Calculations on the (120) surface of As4Se4 [P21/c] with r2SCAN+rVV10 yield a γ_surf of 0.2 J m-2.
Calculations on NbNiAl [No. 38] with DFT-r2SCAN yield a mean energy for a set of vacant lattice sites of 2.23 eV.
Calculations on Y5Sb4Te [Immm] with DFT-r2SCAN yield a compression modulus of 64 GPa.
With DFT-r2SCAN, we obtain for a V_Ca⁰ center in CaPtSi [No. 14] a vacancy-induced change in total magnetic moment of 0.00 μB.
Calculations on Pd7B3 [P63mc] with RPBE (remark: on (10−10)) yield an electrochemical double layer capacitance per unit area at the RPBE level of 17.3 μF/cm² and a PZC (RPBE) of -0.21 V.
Calculations on the (110) surface of Ag3Sn2Si3P6 [I-43m] with HSE06, as a correction to r2SCAN+rVV10 (remark: a learned potential puts a cut that couldn't be used 0.14 J/m² lower) yield an ionisation energy (IE) of the most stable crystal face calculated with HSE06 of 5.13 eV and an EA (HSE06) of 4.65 eV.
Calculations on the (100) surface of MgHf2Pt2 [P4/mbm] with DFT-r2SCAN yield a γ_surf of 1.8 J m-2.
With DFT-r2SCAN, we obtain for Sc5As2Se2 [Cmce] a calculated E_g of 0.0 eV.
With OFR2, we obtain for a Hᵢ center in ordered TiGe₀.₁₂₅Si₀.₈₇₅ [No. 2] a H binding energy (one added atom) of -0.14 eV, a volume change on inserting one H atom of 1.0 Å3 and a net spin moment change of the simulation cell after inserting one hydrogen atom of 0.00 μB.
With DD-r2SCANH with spin-orbit coupling, we obtain for Ba₃W₂O₉ [No. 166] a calculated E_g of 4.9 eV.
With DFT-r2SCAN, we obtain for V₄Ru₅Zn [No. 166] a cell volume per atom of 13 Å³ per atom.
With DFT-r2SCAN, we obtain for Ca16RuSi7O32 [Cm] a mass density of 3.10 g cm⁻³, an energy relative to the most stable decomposition products of 31 meV atom⁻¹ and a crystal binding energy relative to isolated atoms of 6.10 eV atom⁻¹.